Simulation summary

When a (101̄0) slab of hexagonal manganese selenide (MnSe) in #194 (d_slab = 13.1 Å) is calculated with WC (remark: not the ground state), the electronic density of states near the Fermi level (within about 0.2 eV) is 0.642 states/eV per atom, the spin polarization near the Fermi level is 10.04 % and the max. atomic spin moment m_s is 3.762 μB.
When rocksalt hafnium nitride in #225 is calculated with DFT-LDA, the electronic density of states near the Fermi level (within about 0.2 eV) is 0.298 states/eV per atom and the mean Fermi velocity ⟨v_F⟩ is 11.11 10⁵ m/s.
When the (110) surface of Au in Im-3m (9.3 Å film) is calculated with GGA-PBE, the electronic density of states near the Fermi level (within about 0.2 eV) is 0.325 states/eV per atom.
When the MnP-type palladium monosilicide(100) surface in #62 (d_slab = 11.1 Å) is calculated with r²SCAN, the electronic density of states near the Fermi level (within about 0.2 eV) is 0.343 states/eV per atom.
When the tetragonal HfVSi(100) surface in #129 (d_slab = 5.4 Å) is calculated with DFT-LDA, the electronic density of states near the Fermi level (within about 0.2 eV) is 1.057 states/eV per atom.
When monoclinic Nb₂WMo₂ in #12 is calculated with GGA-PBE, the electronic density of states near the Fermi level (within about 0.2 eV) is 0.527 states/eV per atom.
When the orthorhombic ordered Hf₀.₅Ti₀.₅Ge(010) surface in #38 (d_slab = 7.7 Å) is calculated with GGA-PBE, the electronic density of states near the Fermi level (within about 0.2 eV) is 0.786 states/eV per atom.
When a sheet of FeOCl in Pmmn (2 layers) is calculated with rVV10 (remark: not the ground state), the electronic density of states near the Fermi level (within about 0.2 eV) is 0.951 states/eV per atom, the spin polarization near the Fermi level is -44.61 % and the max. atomic spin moment m_s is 3.142 μB.
We ran GGA-PBEsol on a (100) slab of monoclinic tungsten diphosphide (WP₂) in #12 (d_slab = 11.1 Å) and found that its electronic density of states near the Fermi level (within about 0.2 eV) is 0.434 states/eV per atom.
When tetragonal RhCo₄ in #87 is calculated with RPBE, the electronic density of states near the Fermi level (within about 0.2 eV) is 1.154 states/eV per atom, the spin polarization near the Fermi level is -66.85 % and the max. atomic spin moment m_s is 1.731 μB.
When the (11-20) surface of TiMoN2 in P-6m2 (8.5 Å film) is calculated with GGA-PBE, the electronic density of states near the Fermi level (within about 0.2 eV) is 0.518 states/eV per atom.
When the orthorhombic ordered W₀.₇₅Mo₀.₂₅(010) surface in #71 (d_slab = 8.9 Å) is calculated with GGA-PBE, the electronic density of states near the Fermi level (within about 0.2 eV) is 0.754 states/eV per atom.
We ran GGA-PBEsol on the monoclinic Ti₅VC₆(010) surface in #12 (d_slab = 13.6 Å) and found that its electronic density of states near the Fermi level (within about 0.2 eV) is 0.310 states/eV per atom.
When a (001) film of SrLaI4 (about 9 Å thick) is calculated with revPBE+D3(BJ), the electronic density of states near the Fermi level (within about 0.2 eV) is 0.635 states/eV per atom.
When monoclinic Na₂Au₂PbGe in #8 is calculated with r²SCAN, the electronic density of states near the Fermi level (within about 0.2 eV) is 0.269 states/eV per atom.
When hexagonal HfWN₂ in #187 is calculated with r²SCAN, the electronic density of states near the Fermi level (within about 0.2 eV) is 0.121 states/eV per atom.